First-principles data

According to RPBE ΔSCF on r2SCAN+rVV10 geometries, a surface Ru atom (bonded to 6 Al and 4 Ru, and to C and O of the adsorbate; 0.1 Å above the adsorbate-free surface's top heavy atom) beside intact adsorbed acetic acid on bare RuAl(110) surface (adsorbate coverage of 1.00 per nm²) (remark: its lab check passed, but had no case like this) has a Ru 3d5/2 CLS relative to the substrate component of 0.43 eV.